Simulation summary

[r2SCAN on r2SCAN+rVV10 geometries] bare (0001) surface of α-Al2O3, intact adsorbed EtSH, coverage = 0.73/nm2: ΔE_vac (adsorbate-covered minus adsorbate-free surface) = -0.50 eV
[r2SCAN on r2SCAN+rVV10 geometries] α-cristobalite SiO2 (101) with silanol number α_OH = 4.9 nm⁻² (single silanols), intact adsorbed Sn(OMe)4, coverage = 0.61/nm2: ΔE_vac (adsorbate-covered minus adsorbate-free surface) = -0.25 eV
[r2SCAN on r2SCAN+rVV10 geometries] partially F-terminated AlN(0001) (three F to every four top Al atoms), reacted AlMe2Cl (split into C2H6Al (on Al and F) and Cl (on Al)), coverage = 1.00/nm2 (remark: the slab has an unscreened polarization field; other products may be lower): ΔE_vac (adsorbate-covered minus adsorbate-free surface) = 0.05 eV
[r2SCAN on r2SCAN+rVV10 geometries] MgO(111) (hydroxylated, bridging OH: 13.1 nm⁻²), adsorbed product of the step O-H* + Hf(NMe2)4 → O-Hf(NMe2)3* + HNMe2, coverage = 1.09/nm2 (remark: the product may have lower forms): ΔE_vac (adsorbate-covered minus adsorbate-free surface) = 1.79 eV
[r2SCAN on r2SCAN+rVV10 geometries] bare (100)-oriented silicon surface with asymmetric dimers in a primitive (2×2) pattern, intact adsorbed CO, coverage = 0.85/nm2: ΔE_vac (adsorbate-covered minus adsorbate-free surface) = -0.09 eV
[r2SCAN on r2SCAN+rVV10 geometries] (0001)-oriented β-Si3N4 with surface concentrations of 6.0 × 10¹⁴ NH2/cm² and 6.0 × 10¹⁴ NH/cm², intact adsorbed SiH2, coverage = 0.67/nm2: ΔE_vac (adsorbate-covered minus adsorbate-free surface) = 0.91 eV
[r2SCAN on r2SCAN+rVV10 geometries] hydroxylated monoclinic HfO2(-111), with 2.3 terminal OH and 2.3 bridging OH per nm², intact adsorbed aniline, coverage 0.76 per nm²: ΔE_vac (adsorbate-covered minus adsorbate-free surface) = -0.56 eV
[r2SCAN on r2SCAN+rVV10 geometries] hydroxylated monoclinic ZrO2 (-111) facet with 4.5 μ-OH groups per nm², adsorbed product of the step (O)2Zr(C5H5)(NMe2)* + H2O → (O)2Zr(C5H5)(OH)* + HNMe2 (earlier: ZrCp(NMe2)3 binds at O-H and loses NMe2 as HNMe2, then the grafted group loses NMe2 as HNMe2 to another O-H), coverage = 0.75/nm2 (remark: the product may have lower forms): ΔE_vac (adsorbate-covered minus adsorbate-free surface) = 0.04 eV
[r2SCAN on r2SCAN+rVV10 geometries] amorphous InGaZnO4 with 6.9 OH groups/nm², adsorbed product of the step O-H* + O-AlMe2* → (O)2AlMe* + CH4 (earlier: AlMe3 monomer binds at O-H and loses Me as CH4), coverage = 0.86/nm2 (remark: one small patch, and a learned potential made the glass; the surface is metastable, as it has a lower form; the product may have lower forms): ΔE_vac (adsorbate-covered minus adsorbate-free surface) = 0.57 eV
[r2SCAN on r2SCAN+rVV10 geometries] bare (100)-oriented germanium surface with asymmetric dimers in a primitive (2×2) pattern, reacted trisilylamine (split into H8NSi3 (on Ge) and H (on Ge)), coverage = 0.78/nm2 (remark: other products may be lower): ΔE_vac (adsorbate-covered minus adsorbate-free surface) = -0.44 eV